Simulation summary

- dangling bond on a Ge atom back-bonded to two Ge and one Si, near the interface between SiO₂ and unstrained Si₀.₂₅Ge₀.₇₅(001), 0.5 Å into the Si0.25Ge0.75 from interface 2, total charge 0, reaction: Ge-H + HF → Ge-F + H2: RPBE (remark: one path at one site in one model; not checked against measurements) initial-state energy relative to the isolated neutral passivated site and gas-phase HF 0.26 eV, transition state (TS) energy with the non-interacting neutral passivated defect and HF gas molecule as the reference 1.74 eV, ΔE(∞), reactants and products each at infinite separation -0.17 eV
- DB_Si (back-bonded to 1 Ge + 1 O + 1 Si) in the near-interface region of SiO₂/Si₀.₅Ge₀.₅(001) with Si₀.₅Ge₀.₅ strained in plane to Si, 0.7 Å into the Si0.5Ge0.5 from interface 2, total charge 0, reaction: Si-H + HF → Si-F + H2: RPBE (remark: one path at one site in one model; not checked against measurements) initial-state energy relative to the isolated neutral passivated site and gas-phase HF 0.56 eV, transition state (TS) energy with the non-interacting neutral passivated defect and HF gas molecule as the reference 1.73 eV, ΔE(∞), reactants and products each at infinite separation -0.78 eV
- near-interface Si dangling bond with three Si back-bonds at HfSiO₄/Si(001), 0.6 Å into the Si from interface 1, the upper (001) face of Si against HfSiO4, total charge 0, reaction: Si-H + HF → Si-F + H2: RPBE (remark: one path at one site in one model; not checked against measurements) initial-state energy relative to the isolated neutral passivated site and gas-phase HF 0.19 eV, transition state (TS) energy with the non-interacting neutral passivated defect and HF gas molecule as the reference 1.30 eV, final-state energy relative to the isolated neutral passivated site and gas-phase HF -0.09 eV, ΔE(∞), reactants and products each at infinite separation -0.57 eV